Calculated properties

transition-state theory on rev-vdW-DF2//r2SCAN+rVV10 run on amorphous HfO2 film surface with an areal OH density of 6.7/nm², MoCl5 adsorbed on a full inhibitor layer of butanethiol (bound by BuSH + OH* → C4H9S* + H2O; 3.3 per nm²), 1.19 nm² of surface per supercell (remark: not checked against measurements; one patch of a glass that a learned potential made; with estimated vibrations) finished: activation energy of non-dissociative desorption at 400 °C (Arrhenius) = 1.34 eV, log10[k_des,mol (s⁻¹)] at 250 °C = 6.1, log10[k_des,mol (s⁻¹)] at 400 °C = 9.0, log10[k_des,mol (s⁻¹)] at 550 °C = 10.8
r2SCAN with HSE06 band edges run on cubic diamond (C), substitutional Rh dopant, μ_i = μ_i(pure element) for every species (remark: not converged with the cell's size; not checked against measurements) finished: formation energy with the Fermi level at midgap = 9.67 eV, ground-state defect charge for E_F − E_V = E_g/2 = 1 e
LC-ωPBE-D3(BJ)/SMD//B3LYP-D4 run on reaction WO2(OH)-OWO2OH + CH3COOH (aq, W-O cleavage, WO3 cluster model), 3 additional explicit water molecules, 1 M etchant, pathway in which the metal first binds the incoming group (remark: this method missed its lab check; includes the metal's uptake of water; the metal may hold too few waters; forms with a further bridge, which can be much lower, were left out) finished: reactant-complex free energy at 25 °C, referenced to the free reactants = -36.0 kJ mol⁻¹, activation free energy from the separated reactants to the first transition state (W–O bond formation) at 25 °C = 2.2 kJ mol⁻¹, G(first intermediate) − G(separated reactants) at 25 °C (intermediate with the bond intact and a new non-water group on the metal) = -30.1 kJ mol⁻¹, ΔG of TS2 vs. separated reactants (H transfer, 25 °C) = -9.1 kJ mol⁻¹, Gibbs free energy of the second intermediate (bond intact, new non-water ligand on the metal) relative to the separated reactants at 25 °C = -10.3 kJ mol⁻¹, Gibbs free energy of the product complex relative to the separated reactants at 25 °C = 7.7 kJ mol⁻¹
r2SCAN+rVV10 run on adsorbate-free Mo (110) facet, surface Mo atom (bonded to H and 10 Mo, and to C and Hf of the adsorbate; 0.1 Å above the adsorbate-free surface's top heavy atom; one of 2 alike) beside reacted HfCp2Cl2 (split into C10H9ClHf (on Mo), H (on Mo) and Cl (on Mo)), adsorption density 0.89 nm⁻² (remark: other products may be lower) finished: Mo–H bond length = 2.04 Å, minimum Mo–Mo bond length = 2.67 Å, maximum Mo–Mo bond length = 3.19 Å, substrate–adsorbate bond distance d(Mo–C) = 2.47 Å, substrate–adsorbate bond distance d(Mo–Hf) = 2.98 Å